RPBE//rev-vdW-DF2 gives the reaction N2H4* → NH2NH* + H* on Ru(0001) precovered with 1.3 hfac per nm² (1.59 nm² cell, hfac: hexafluoroacetylacetonate) (remark: any barrier to entering the layer is left out) a transition-state energy referenced to the vapour-phase reactant of -0.18 eV.
r2SCAN+rVV10//rev-vdW-DF2 predicts that C–O bond scission in CO* to give C* and O* on Rh(211) at a precoverage of 5.6 C/nm² (lateral cell area: 1.07 nm²) (remark: the same calculation in rev-vdW-DF2 missed its lab check on clean surfaces' barriers; the layer has a lower arrangement that the search missed; the layer rearranges into a lower form than its reference; the slab's lower magnetic state isn't used) has a transition-state energy referenced to the vapour-phase reactant of 0.38 eV and a transition-state destabilisation relative to the clean surface, both energies referenced to the gas (positive = less stable) of 1.08 eV.